DFT results

PET-OMat-S (machine-learned potential) run on zinc-blende CdSe (F-43m), -0.75% biaxial strain in the (111) plane (remark: without LO-TO splitting) finished: highest optical phonon frequency at Γ = 158 cm^-1; vs experimental value: unstrained CdSe (zincblende, F-43m): zone-centre TO phonon 169 cm⁻¹ (300 K)
PET-OMAD-S+D3(BJ) (machine-learned potential) run on zirconium silicon telluride (ZrSiTe) (P4/nmm), ε = -3% along [110], all other strain components zero (remark: without LO-TO splitting) finished: highest optical phonon frequency at Γ = 350 cm^-1
r²SCAN run on Al1 As2 In3 P2 (Pmm2) (remark: without LO-TO splitting) finished: highest optical phonon frequency at Γ = 377 cm^-1
GGA-PBE run on Br1 Cl1 Zr1 (P4/nmm), at the lattice parameters of TiBrCl (remark: without LO-TO splitting) finished: highest optical phonon frequency at Γ = 232 cm^-1